- Sr3La(CN2)2F5 (Cm): r2SCAN (remark: signs depend on the cell's orientation) piezoelectric stress coefficient (e31) 0.09 C/m², piezoelectric stress coefficient (e32) -0.08 C/m², piezoelectric stress coefficient (e33) 0.11 C/m², piezoelectric stress coefficient (e35) -0.04 C/m²
- trigonal La3Ga5ZrO14 (P321): r2SCAN (remark: signs depend on the cell's orientation) piezoelectric stress coefficient (e11) -0.22 C/m², piezoelectric stress coefficient (e14) 0.19 C/m²
- KAl2(PO4)2F·4H2O (Pba2): r2SCAN+rVV10 and r2SCAN (remark: signs depend on the cell's orientation) piezoelectric stress coefficient (e15) -0.47 C/m², piezoelectric stress coefficient (e24) -0.67 C/m², piezoelectric stress coefficient (e31) -0.23 C/m², piezoelectric stress coefficient (e32) -0.17 C/m², piezoelectric stress coefficient (e33) -0.71 C/m²
- tetragonal Mg2CdZnSe4 (I-42m): r2SCAN+rVV10 and r2SCAN (remark: signs depend on the cell's orientation) piezoelectric stress coefficient (e14) -0.19 C/m², piezoelectric stress coefficient (e36) -0.21 C/m²
- monoclinic Cu2C5NH4SCl (Pc): r2SCAN (remark: signs depend on the cell's orientation) piezoelectric stress coefficient (e11) 0.32 C/m², piezoelectric stress coefficient (e12) -0.17 C/m², piezoelectric stress coefficient (e13) 0.09 C/m², piezoelectric stress coefficient (e15) 0.02 C/m², piezoelectric stress coefficient (e24) 0.01 C/m², piezoelectric stress coefficient (e26) -0.01 C/m²
- triclinic Ag6SeSF2 (P1): r2SCAN (remark: signs depend on the cell's orientation) piezoelectric stress coefficient (e21) 0.10 C/m², piezoelectric stress coefficient (e22) 0.14 C/m², piezoelectric stress coefficient (e23) 0.14 C/m², piezoelectric stress coefficient (e24) 0.04 C/m², piezoelectric stress coefficient (e25) -0.03 C/m², piezoelectric stress coefficient (e26) -0.13 C/m²
- monoclinic InSbSe (Cm): r2SCAN+rVV10 and r2SCAN (remark: signs depend on the cell's orientation) piezoelectric stress coefficient (e31) -0.02 C/m², piezoelectric stress coefficient (e32) -0.04 C/m², piezoelectric stress coefficient (e33) -0.13 C/m², piezoelectric stress coefficient (e35) -0.08 C/m²
- monoclinic Ag2HgGeS4 (Pc): r2SCAN (remark: signs depend on the cell's orientation) piezoelectric stress coefficient (e31) 0.02 C/m², piezoelectric stress coefficient (e32) -0.03 C/m², piezoelectric stress coefficient (e33) 0.01 C/m², piezoelectric stress coefficient (e35) 0.22 C/m²